{"compound": "V₅P₃", "space_group": "No. 193", "method": "optB88-vdW//rev-vdW-DF2", "remark": "not checked against measurements", "ΔG_f at T = 200 °C (harmonic, reference states: solid V, black P) [eV per atom]": -0.707, "ΔG_f at T = 300 °C (harmonic, reference states: solid V, black P) [eV per atom]": -0.700, "ΔG_f at T = 400 °C (harmonic, reference states: solid V, black P) [eV per atom]": -0.693}
{"compound": "alpha-Al2O3", "space_group": "R-3c", "system": "Br on O's site, net spin 1 μB at charge +4 and 2 μB at charge +3, in a metastable form at charge +3", "method": "HISS", "remark": "it has rearranged away from the named sites; one charge is never the lowest (negative U); the spin is unsure; an unsure charge correction; such values missed their lab check", "PL FWHM (0 K, electron capture, initial charge +4) [eV]": 0.81}
{"compound": "amorphous SiO2 with 4.1 OH per nm²", "system": "reaction O-H* + HfCpCl3 → O-HfCl3* + CpH (HfCpCl3 = trichloro(cyclopentadienyl)hafnium) at a full inhibitor layer of bis(dimethylamino)dimethylsilane (bound by SiMe2(NMe2)2 + H* → SiC4H12N* + C2H7N; 2.1 per nm²), less one molecule per cell,, 1.45 nm² cell, gas at 10 Pa", "method": "transition-state theory on rev-vdW-DF2//r2SCAN+rVV10", "remark": "not checked against measurements; one patch of a glass that a learned potential made; the reference layer relaxed to a lower form; the slab has a lower form; with estimated vibrations", "lg(k/s⁻¹) for the reaction starting from the adsorbed state, 250 °C": -3.3}
{"compound": "AlF₂I_ad → AlF₂_ad + I_ad on Al-terminated γ-TiAl (110)", "method": "harmonic transition-state theory on r2SCAN+rVV10//rev-vdW-DF2", "remark": "the same calculation in rev-vdW-DF2 missed its lab check on barriers; the slab's lower magnetic state isn't used", "base-10 logarithm of the forward reaction rate constant in s⁻¹ at 200 °C": 9.7, "base-10 logarithm of the forward reaction rate constant in s⁻¹ at 300 °C": 10.2, "base-10 logarithm of the forward reaction rate constant in s⁻¹ at 400 °C": 10.6, "log10 of the reverse rate constant in s⁻¹ at 300 °C, per site at unit coverages": 12.4, "log10 of the fraction of gas-phase collisions with the surface that lead to reaction at 300 °C": 0.0}
{"compound": "Ta₂O₅ (amorphous)", "system": "reaction Ta-O + H2 → Ta-H + H-O of one molecule with one Ta-O bond, one representative site, d(Ta–O) = 1.95 Å, ∠Ta–O–Ta = 145°, attacked Ta bound to 6 O, leaving O to 2 Ta", "method": "PBE0-D3(BJ) on r2SCAN+rVV10 geometries", "remark": "a learned potential made the glass", "calculated E_g(Γ) before the molecule arrives [eV]": 5.52, "calculated reactant-state energy gap of the cell at the Gamma point (molecule alongside) [eV]": 5.48}
{"compound": "wurtzite-type Zn₀.₆₇Mg₀.₃₃O containing Ge at 2.08% of cation sites and charge-balancing cation vacancies at 2.08% of cation sites", "system": "zero stress, one Zn₃₀Mg₁₆GeO₄₈ special quasirandom structure (SQS)", "method": "r2SCAN+rVV10", "effective coordination number of Zn": 4.0, "average bond length of Zn [angstrom]": 1.968, "effective coordination number of Mg": 4.0, "average bond length of Mg [angstrom]": 1.962, "effective coordination number of Ge": 4.0, "average bond length of Ge [angstrom]": 1.779}
{"compound": "O vacancy with 2 added H atoms near the amorphous Al₂O₃/bixbyite In₂O₃(001) interface", "system": "in bixbyite In₂O₃, 4.7 Å from interface 1", "method": "DFT (r2SCAN)", "remark": "one site in one model; the passivant doesn't stay bonded at the defect; the same calculation in HSE06 missed its lab check", "ε(+4/+2) above E_V of bixbyite In₂O₃ [eV]": 1.22}
{"compound": "reaction Mo((CH3)3CN)(N(CH3)2)* → Mo((CH3)3CN)* + N(CH3)2* on Si-terminated Mo3Si(110)", "method": "RPBE//rev-vdW-DF2", "energy barrier for the surface reaction from the adsorbed initial state [eV]": 1.11}
{"compound": "non-crystalline In–Ga–Zn oxide with [In]:[Ga]:[Zn] = 2:1:2", "system": "hydroxyl's H at interstitial H (charge -1; with two electrons trapped on metals)", "method": "DFT (r2SCAN)", "remark": "such values missed their lab check, which had only other elements; a learned potential made the glass; most sites may ionize in a larger cell; some sites aren't minima in HSE06; most sites include a lasting rearrangement of the glass; most sites are probably less stable than at charge +1", "mean magnitude of the ²H quadrupolar coupling constant C_Q over the 3 sites whose O is bonded to 1 In and 2 Zn [MHz]": 0.240}
{"compound": "otherwise hydrogen-terminated 4H-SiC(000-1) surface", "system": "reaction SiH3* + H* → SiH2* + H2(g) (elimination from an adsorbed fragment; the group's H leaves with the other site's H) at two neighbouring top atoms (C-SiH3 and C-H), calculated in a cell of 0.98 square nanometers", "method": "HSE06-D3(BJ)//r2SCAN+rVV10", "remark": "its k-points omit Γ, so the gap may be too wide", "calculated thin-slab band gap with surface states for the starting surface [eV]": 3.81, "E_HOMO − E_vac of the slab before the reaction step [eV]": -4.96, "vacuum-referenced LUMO level of the slab prior to the reaction [eV]": -1.14, "calculated HOMO–LUMO gap of the thin slab at the TS (including surface states) [eV]": 3.07, "calculated post-reaction bandgap of the thin slab with surface states included and any volatile product desorbed [eV]": 3.79, "ε_HOMO of the product slab relative to the vacuum level after removal of any volatile product [eV]": -4.93}
{"compound": "gaseous SiCl2(OMe)", "system": "name: dichloro(methoxo)silicon", "method": "ωB97M-V//ωB97X-D3(BJ)", "Si 3p weight in the hole orbital created by vertical ionization [%]": 30, "Si 3s weight in the hole orbital created by vertical ionization [%]": 26, "Cl 3p weight in the hole orbital created by vertical ionization [%]": 25, "O 2p weight in the hole orbital created by vertical ionization [%]": 11, "residual weight of the vertically ionized orbital after projecting out the occupied free-atom shells [%]": 6, "r_rms (ionized orbital, vertical ionization) [angstrom]": 1.8}
{"compound": "Sc-substituted GaN in the layered hexagonal phase, kept flat, with Sc at 16.7% cation-site occupancy", "system": "zero stress, one Ga₄₀Sc₈N₄₈ special quasirandom structure (SQS)", "method": "DFT-PBEsol", "cell length a [angstrom]": 3.381, "unit-cell edge c [angstrom]": 4.612}
{"compound": "polar orthorhombic (Pca21) ZrO₂ with Y on 6.25% of the cation sites and compensating vacancies on 1.56% of the O sites", "system": "film constrained in plane to the (111) net of the polar phase, biaxially strained by +1%, own lowest-energy orientation, alloy modeled by one Zr₃₀Y₂O₆₃ SQS", "method": "DFT-PBEsol", "remark": "not checked against measurements", "shortest axis of the pseudocubic unit cell [angstrom]": 5.086, "median of the three pseudocubic lattice parameters [angstrom]": 5.119, "largest of the three pseudocubic cell lengths [angstrom]": 5.282}
{"compound": "the gas-phase reaction Ta(NtBu)(NEtMe)3 + NH3 → Ta(NtBu)(NH2)(NEtMe)2 + HNEtMe", "method": "transition-state theory on ωB97M-V//PBE0-D3(BJ)", "remark": "not checked against measurements; the barrier from the reactants' complex may be much higher", "common logarithm of the pseudo-unimolecular rate constant in s⁻¹ at 200 °C with the co-reactant at 100 Pa": -1.9, "common logarithm of the pseudo-unimolecular rate constant in s⁻¹ at 300 °C with the co-reactant at 100 Pa": -1.3, "common logarithm of the pseudo-unimolecular rate constant in s⁻¹ at 400 °C with the co-reactant at 100 Pa": -0.8}
{"compound": "wurtzite gallium nitride", "system": "complex formed by B incorporated on the Ga sublattice and a Ga vacancy, charge -2, spin 1/2, about C1 symmetry, nucleus: Ga with 4 N at 1.94 to 2.00 Å, 3.25 Å from the atom with the most spin", "method": "DD-PBE0 on HSE06 geometries", "remark": "the isotropic part lacks core polarization", "isotropic hyperfine parameter a(⁶⁹Ga) [MHz]": -8.27, "b(⁶⁹Ga) (axial hf term, A∥ = a + 2b) [MHz]": 0.62}
{"compound": "(La, Ta) co-doped rutile TiO₂ with 1 La and 1 Ta on Ti sites in 8 formula units", "system": "space group P1, lowest-energy configuration sampled, fully relaxed at zero pressure, a ≤ b in the parent rutile frame", "method": "DFT (LDA)", "remark": "not checked against measurements; the rutile cell is partly reconstructed; the cell is polar, so this may be a frozen ferroelectric's response; undoped rutile TiO2 comes out much too soft; includes local shifts around the defects", "ionic polarization P_ion (nominal charges) [μC/cm²]": 18.2}